Calculated properties

[r2SCAN meta-GGA] InGaZnO4 quenched into the amorphous state at 3 K ps⁻¹, O atom (bonded to 2 In, 1 Ga and 1 Zn; 3.61 Å from the defect) at interstitial H (charge -1; as a hydroxyl; nearest metals Ga at 2.4 Å, Ga at 2.5 Å, Zn at 2.5 Å, Ga at 2.8 Å and In at 2.8 Å) (remark: not checked against measurements; a learned potential made the glass; the structure isn't a minimum in HSE06; metals trap two of the electrons, and in HSE06 such forms are almost never as stable as charge +1; includes a lasting rearrangement of the glass; without the cell's charged background, about 0.2 eV higher per unit of positive charge; with the core hole its sign may differ): O 1s binding energy shift in the initial-state approximation, relative to the O mean in the pristine film = 0.28 eV, defect-induced initial-state shift in the O 1s binding energy of the same atom = -0.10 eV